First-principles data

α-cristobalite SiO2(101) with 4.9 single silanols per nm², reaction O-H* + BCl3 + NMe3 → O-BCl2* + NMe3·HCl (first ligand exchange), 1.63 nm² cell; HSE06-D3(BJ)//r²SCAN+rVV10 with a ωB97M-V cluster correction (remark: not checked against measurements); binding energy of both co-adsorbed molecules before reaction, negative if bound -2.24 eV